{"formula": "(110)-oriented Ta5Nb4Pd surface", "sg": "P4/mmm", "case": "d_slab = 9.3 Å", "xc": "rev-vdW-DF2", "DOS near EF (about ±0.2 eV) [states/eV per atom]": 1.101}
{"formula": "(100)-oriented BaRh2GeP surface", "sg": "I4mm", "case": "d_slab = 6.0 Å", "xc": "vdW-DF3-opt1", "DOS near EF (about ±0.2 eV) [states/eV per atom]": 0.536}
{"formula": "(10-10)-oriented YCu3Ga2 surface", "sg": "P6_3/mmc", "case": "d_slab = 7.1 Å", "xc": "HSE", "DOS near EF (about ±0.2 eV) [states/eV per atom]": 0.297}
{"formula": "Sr2Au3Ag", "sg": "Cm", "xc": "r²SCAN", "DOS near EF (about ±0.2 eV) [states/eV per atom]": 0.290}
{"formula": "(001)-oriented Mn2Fe2Co3 surface", "sg": "I4/mmm", "case": "d_slab = 9.9 Å", "xc": "GGA-PBEsol", "DOS near EF (about ±0.2 eV) [states/eV per atom]": 0.882, "spin polarization P close to the Fermi level [%]": -45.58, "largest local magnetic moment (spin contribution) [μB]": 3.613}
{"formula": "Ir2Ni5Ga", "sg": "Fmmm", "case": "(110) surface, 8.3 Å film", "xc": "r²SCAN", "DOS near EF (about ±0.2 eV) [states/eV per atom]": 1.430}
{"formula": "TiTaNbMo6", "sg": "Fmm2", "xc": "r2SCAN+SOC", "DOS near EF (about ±0.2 eV) [states/eV per atom]": 0.652}
{"formula": "CaFeC", "case": "thin film exposing the (100) face, slab thickness of about 12 Å, surface indexed in the ordered cell", "xc": "GGA-PBEsol", "DOS near EF (about ±0.2 eV) [states/eV per atom]": 0.569}
{"formula": "BaZnGe", "sg": "P63/mmc", "case": "(11-20) surface, 6.6 Å film", "xc": "GGA-PBEsol", "DOS near EF (about ±0.2 eV) [states/eV per atom]": 0.654}
{"formula": "ZrRhAs", "sg": "Pnma", "case": "(010) surface, 5.9 Å film", "xc": "HSE", "DOS near EF (about ±0.2 eV) [states/eV per atom]": 0.367}
{"formula": "Ta3Nb5", "sg": "P4/mmm", "case": "(110) surface, 9.3 Å film", "xc": "r²SCAN", "DOS near EF (about ±0.2 eV) [states/eV per atom]": 1.290}
{"formula": "La3Si2C2", "sg": "I4/mmm", "xc": "r2SCAN+SOC", "DOS near EF (about ±0.2 eV) [states/eV per atom]": 0.655}
{"formula": "SrPt2SnAs", "sg": "P2_1/m", "xc": "HSE", "DOS near EF (about ±0.2 eV) [states/eV per atom]": 0.348}
{"formula": "CaMnIrGe2", "sg": "I-4m2", "xc": "PBEsol+SOC", "DOS near EF (about ±0.2 eV) [states/eV per atom]": 0.354, "largest local magnetic moment (spin contribution) [μB]": 2.756, "maximum magnitude of the site-projected orbital moment [μB]": 0.066}
{"formula": "(001)-oriented YAu2 surface", "sg": "I4/mmm", "case": "d_slab = 4.5 Å", "xc": "HSEsol", "DOS near EF (about ±0.2 eV) [states/eV per atom]": 0.553}
{"formula": "MoCr3Rh4", "sg": "I4/mmm", "case": "(100) surface, 3.7 Å film", "xc": "PBEsol+SOC", "remark": "not the ground state; doubtful", "DOS near EF (about ±0.2 eV) [states/eV per atom]": 1.676, "largest local magnetic moment (spin contribution) [μB]": 2.721, "maximum magnitude of the site-projected orbital moment [μB]": 0.025}